Calculated properties

copper zinc gallium selenide CuZn2GaSe4 [P222_1] by r²SCAN+rVV10 -> formation energy -0.69 eV per atom
barium gadolinium phosphide BaGd2P2 [I4/mmm] by r2SCAN meta-GGA -> formation energy -1.36 eV per atom
gallium zirconium telluride Ga2ZrTe4 [P-3m1] by r2SCAN meta-GGA -> formation energy -0.70 eV per atom
strontium iron oxide Sr2Fe2O5 [C2/c] by r²SCAN+rVV10 -> formation energy -2.42 eV per atom; vs experiment: Sr2Fe2O5 (Ima2): formation enthalpy = -509.6 kcal/mol (298 K)
ThHBr [R-3m] by r²SCAN+rVV10 -> formation energy -1.09 eV per atom
Cs2Si2O3S2 [Cmc21] by r²SCAN+rVV10 -> formation energy -2.26 eV per atom
calcium lanthanum aluminum boride Ca2LaAl4B12 [P4/mmm] by GGA-PBE -> formation energy -0.36 eV per atom
potassium cobalt fluoride KCoF4 [Cmcm] by r²SCAN+U -> formation energy -2.49 eV per atom